a layer of atomic F on the Ni-terminated δ-Ni2Si(100) surface (axes b < a < c, 9.6 F atoms/nm²) was studied in BEEF-vdW on rescaled rev-vdW-DF2 geometries (remark: the same calculation in rev-vdW-DF2 missed its lab check on pure metals; the clean slab may be magnetic; the layer reconstructs the surface, and other reconstructions may be lower; metastable, as a structure with another adatom moved lies lower), where its reaction energy per F atom for HF(g) → F* + ½ H₂(g), negative if exothermic equals -0.62 eV.